formula & space group & case & functional & remark & result \\
\hline
SiC & P63mc & In on Si's site at the C core of the basal 90° Shockley partial, 4H polytype, Burgers vector 1/3⟨1-100⟩, line along ⟨11-20⟩, glide plane (0001), core structure: glide set, with the double-period reconstruction, one defect per 12.3 Å of line & dielectric-dependent r2SCAN hybrid on r2SCAN geometries & the same calculation in r2SCAN missed its lab check in Si & binding energy to the dislocation (positive if they attract, charge -1) 1.20 eV \\
Pt(MeCp)Me3 adsorbed on fluorinated β-Ga2O3(010), with 2.9 terminal F and 8.7 bridging F per nm² & - & coverage 0.73 per nm², intact & r2SCAN+rVV10 & not checked against measurements; the surface is metastable, as it has a lower form; a bond of the surface opens & adsorption energy (negative if bound) -1.49 eV \\